{"formula": "rhombohedral Pt4Sn3As2Se3", "sg": "R3", "xc": "DFT (r2SCAN)", "calculated density [g/cm^3]": 10.39, "E_hull (compound itself excluded from the hull) [meV atom⁻¹]": 29, "energy of cohesion [eV atom⁻¹]": 4.42}
{"formula": "Na3TbCl6", "sg": "R-3", "xc": "DFT (r2SCAN)", "remark": "4f moments left out", "net magnetic moment μ [μB per atom]": 0.00}
{"formula": "KBaNbO4", "sg": "Cm", "xc": "DFT (r2SCAN)", "calculated density [g/cm^3]": 5.03, "E_hull (compound itself excluded from the hull) [meV atom⁻¹]": 7, "energy of cohesion [eV atom⁻¹]": 5.83}
{"formula": "InGaS3", "sg": "R3m", "xc": "r2SCAN+rVV10", "calculated density [g/cm^3]": 4.25, "E_hull (compound itself excluded from the hull) [meV atom⁻¹]": 21, "energy of cohesion [eV atom⁻¹]": 3.76}